First-principles data

When $\mathrm{Pt_{Mg}}$ in MgO (magnesium oxide) (neutral defect with 2 unpaired electrons, concentration 1 × 10²⁰ cm⁻³) is calculated with r²SCAN + T-matrix and Boltzmann transport (remark: this method missed its lab check; leaves out scattering by the defect's spin or reorientation), the average defect scattering rate of 2 THz phonons from the force-constant difference alone is 0.21 ns⁻¹, the average defect scattering rate of 3 THz phonons from the force-constant difference alone is 1.1 ns⁻¹, the average defect scattering rate of 4 THz phonons from the force-constant difference alone is 3.7 ns⁻¹, the average defect scattering rate of 6 THz phonons from the force-constant difference alone is 19 ns⁻¹, the average defect scattering rate of 8 THz phonons from the force-constant difference alone is 60 ns⁻¹ and the average defect scattering rate of 12 THz phonons from the force-constant difference alone is 130 ns⁻¹.

When Si-for-Al substitution in the W(110)/a-Al$_{2}$O$_{3}$/W(110) stack (excess O: 6.2 nm⁻²) (within the amorphous Al$_{2}$O$_{3}$ layer, d = 3.1 Å from the electrode's outermost plane, interface 1, 4 O neighbours, 8.8×10¹³ cm^-2) is calculated with DFT-r2SCAN (remark: one site in one model; not checked against measurements), the formation energy at the electrode's Fermi level (against Si and fcc Al) is 1.34 eV.